{"formula": "Al3Nb3N8", "sg": "Pm", "xc": "PBE", "hole mass (harmonic mean over directions) [m_e]": 1.514}
{"formula": "Cd4TeSe2S", "sg": "P-42m", "xc": "r²SCAN", "hole mass (harmonic mean over directions) [m_e]": 0.248, "highest zone-centre vibration of the computed cell [cm⁻¹]": 246.6}
{"formula": "Cs2PbCdBr3Cl3", "sg": "Pmmm", "xc": "PBEsol", "hole mass (harmonic mean over directions) [m_e]": 0.224}
{"formula": "scandium indium nitride (ScInN2)", "sg": "R-3m", "xc": "r²SCAN", "hole mass (harmonic mean over directions) [m_e]": 0.422}
{"formula": "Pb4HfZrTi2O12", "sg": "Imm2", "xc": "PBE", "hole mass (harmonic mean over directions) [m_e]": 0.597, "energy of mixing from Pb2ZrTiO6 and Pb2HfTiO6 in the Amm2 structure [meV/atom]": 0.351}
{"formula": "CsRbBrI", "sg": "I4/mmm", "xc": "revPBE", "hole mass (harmonic mean over directions) [m_e]": 1.546, "energy of mixing from Cs2BrI and Rb2BrI in the P4/mmm structure [meV/atom]": 5.147}
{"formula": "BiSb3S2Te4", "case": "sheet", "xc": "PBEsol", "remark": "doubtful", "hole mass (harmonic mean over directions) [m_e]": 0.456}
{"formula": "silver bismuth molybdenum oxide (AgBiMo2O8)", "sg": "I-4", "xc": "r²SCAN", "remark": "doubtful", "hole mass (harmonic mean over directions) [m_e]": 4.934}
{"formula": "ZrSn2Se5S", "case": "freestanding sheet", "xc": "PBEsol", "hole mass (harmonic mean over directions) [m_e]": 0.314, "energy of mixing from ZrSn2S6 and ZrSn2Se6 as such sheets [meV/atom]": -11.43}
{"formula": "InGaAlAs3", "sg": "Cm", "xc": "PBEsol", "remark": "doubtful: the gap is so narrow that the bands may be inverted", "hole mass (harmonic mean over directions) [m_e]": 0.059}
{"formula": "CdZn3O4", "sg": "Amm2", "xc": "PBE+U", "hole mass (harmonic mean over directions) [m_e]": 0.559}
{"formula": "GaAl3PSbAs2", "sg": "Pm", "xc": "PBEsol+D3", "hole mass (harmonic mean over directions) [m_e]": 0.248}
{"formula": "K5Sr2As3", "sg": "I4/mmm", "xc": "PBEsol", "remark": "doubtful: the gap is so narrow that the bands may be inverted", "hole mass (harmonic mean over directions) [m_e]": 0.446}
{"formula": "In3GaSe2S2", "sg": "Pm", "xc": "PBE+D3", "hole mass (harmonic mean over directions) [m_e]": 0.199}
{"formula": "scandium aluminum gallium nitride (Sc3AlGaN5)", "sg": "Cmcm", "xc": "r²SCAN", "hole mass (harmonic mean over directions) [m_e]": 0.349, "energy of mixing from Sc3Ga2N5 and Sc3Al2N5 in the I4/mmm structure [meV/atom]": -0.552}
{"formula": "CsK3Se2S4", "sg": "Cm", "xc": "PBEsol", "hole mass (harmonic mean over directions) [m_e]": 1.717, "energy of mixing from CsK3Se6 and CsK3S6 in the Cm structure [meV/atom]": -2.911}
{"formula": "hafnium trisulfide", "sg": "P2_1/m", "case": "freestanding sheet, layer count 1", "xc": "GLLB-SC", "hole mass (harmonic mean over directions) [m_e]": 0.524}
{"formula": "La2FeO2S2", "sg": "C2/m", "xc": "PBEsol", "remark": "doubtful: the gap is so narrow that the bands may be inverted", "hole mass (harmonic mean over directions) [m_e]": 4.284}
{"formula": "sodium orthothioborate", "sg": "C2/c", "xc": "r2SCAN+D3(BJ)", "hole mass (harmonic mean over directions) [m_e]": 1.782}
{"formula": "hafnium zirconium titanium oxide (HfZr2TiO8)", "sg": "C222", "xc": "PBEsol", "remark": "doubtful", "hole mass (harmonic mean over directions) [m_e]": 2.788}
{"formula": "Cu3NbSe2S2", "sg": "Cmm2", "xc": "PBEsol", "hole mass (harmonic mean over directions) [m_e]": 0.610, "energy of mixing from Cu3NbS4 and Cu3NbSe4 in the P-43m structure [meV/atom]": -3.586}
{"formula": "cubic CsPbCl3", "sg": "Pm-3m", "xc": "PBE+D3(BJ)", "hole mass (harmonic mean over directions) [m_e]": 0.198}
{"formula": "Sn5GeN8", "sg": "Pm", "xc": "r²SCAN", "remark": "doubtful", "hole mass (harmonic mean over directions) [m_e]": 2.666}
{"formula": "InAlB4N6", "sg": "Cm", "xc": "PBE", "remark": "doubtful", "hole mass (harmonic mean over directions) [m_e]": 1.069}